First-principles data

| Formula | Space group | Theory | Elastic constant (C11) [GPa] | Elastic constant (C12) [GPa] | Elastic constant (C13) [GPa] | Elastic constant (C33) [GPa] | Elastic constant (C44) [GPa] | Elastic constant (C66) [GPa] |
|---|---|---|---|---|---|---|---|---|
| MoNi2Zn | P4/mmm | DFT-r2SCAN | 371 | 105 | 164 | 271 | 141 | 59.8 |